Simulation summary

rev-vdW-DF2 gives the CH₂CC/Mo(111) adsorption system a d(C_ads–Mo_surf), shortest of 2.13 Å, a length of the C–C bond in the adsorbed state of 1.44 Å and a length of the C–H bond in the adsorbed state of 1.10 Å.